Simulation summary

Calculations on the gas-phase dissociative electron attachment e⁻ + PEt2 → PEt + C2H5⁻ with PBE0-D3(BJ)//ωB97X-D3(BJ) (remark: not checked against measurements) yield a thermochemical threshold at 0 K of 3.13 eV.